a regular Si-Ge bond near the interface of SiO2 on Ge(001), 0.2 Å into the amorphous SiO2 from interface 2, total charge +1, reaction: Si-H-Ge → Si-Ge + H on a nearby anion / r2SCAN + transition-state theory with a kT/h prefactor (remark: one path at one site in one model; an end point may not be fully relaxed; more than one step, with one saddle converged; not checked against measurements) / log10(k_forward [s⁻¹]), ZPE included, at 125 °C 0.1 / log10(k_forward [s⁻¹]), ZPE included, at 400 °C 5.6
amorphous InGaZnO4 surface with 6.9 OH groups per nm², gain peak (mostly the antisymmetric C-H stretch of CH3 bonded to Si) in the infrared difference spectrum (after less before, reacting groups only, field normal to the surface, 20 cm-1 line width) of the step O-H* + O-SiMe2(NMe2)* → (O)2SiMe2* + HNMe2 (earlier: SiMe2(NMe2)2 binds at O-H and loses NMe2 as HNMe2), 1.2 nm² supercell / r2SCAN+rVV10 (remark: not checked against measurements; one small patch, and a learned potential made the glass; the product may have lower forms) / IR intensity gain per cell, expressed as a single line of equal peak height 3.9 km/mol